First-principles data

Q: What does r²SCAN give for phosphorus in silicon (001) strained by −1% and exposed to arsenic at Δμ = −0.1 eV?
A: The clearing chemical potential is -0.987 eV, the mean surface stress τ is 1.87 N/m, the margin to a phase boundary is 0.89 eV and the segregation energy ΔE_seg is -0.407 eV.